crystal; symmetry; case; functional; remark; result
TiAl3-type Pd3In; I4/mmm; +2% biaxial strain in the (110) plane, other dimensions held; r2SCAN; -; computed band-gap energy 0.00 eV
InGa6Sb7; R3m; -; r2SCAN; without LO-TO splitting; top zone-centre optical mode 225 cm⁻¹